{"formula": "BNaO₈S₂", "sg": "P2/c, monoclinic", "xc": "r²SCAN", "elastic constant (C46) [GPa]": 2.6}